underdense amorphous InGaZnO4 of density 5.53 g/cm³, Zn atom (neighbours O at 1.90, 1.96, 1.98 and 2.05 Å; nearest metal Zn at 3.07 Å; 2.46 Å from the defect) at interstitial H (charge +1; as a hydroxyl; nearest metals Zn at 2.5 Å, Zn at 2.5 Å, In at 2.8 Å, Zn at 3.4 Å and In at 3.5 Å) by LAK ΔSCF on r2SCAN geometries (remark: not checked against measurements; a learned potential made the glass; without the cell's charged background, about 0.2 eV higher per unit of positive charge) -> Zn 2p core-level shift (CLS) from the mean Zn binding energy in the pristine film 0.03 eV